Calculated properties

DFT (r2SCAN) gives BaCO3 (C2/m) a first-neighbor distance r(C–O) of 1.28 Å and a first-neighbor distance r(Ba–O) of 2.64 Å.

r2SCAN+rVV10 predicts that C10H14B2CdCl4N2O4 (P-1) has a first-neighbor distance r(H–O) of 0.98 Å, a first-neighbor distance r(N–H) of 1.03 Å, a first-neighbor distance r(H–C) of 1.08 Å, a first-neighbor distance r(B–O) of 1.35 Å, a shortest C–C distance of 1.38 Å and a first-neighbor distance r(H–Cl) of 2.03 Å.

DFT (r2SCAN) predicts that RbPuS4 (P4/nbm) has a shortest S–S distance of 2.11 Å, a first-neighbor distance r(Pu–S) of 2.91 Å and a first-neighbor distance r(Rb–S) of 3.46 Å.

DFT (r2SCAN) predicts that Sc4NiCu2Ag (R-3m) has a first-neighbor distance r(Sc–Ni) of 2.68 Å, a first-neighbor distance r(Sc–Cu) of 2.76 Å and a first-neighbor distance r(Sc–Ag) of 2.88 Å.